{"compound": "zincblende beryllium selenide", "space_group": "F-43m", "system": "point defect I_Se, doped with 6.25% iodine", "method": "PBEsol", "remark": "doubtful", "net spin moment of the cell [μB]": 0.110, "largest spin moment on one atom [μB]": 0.003}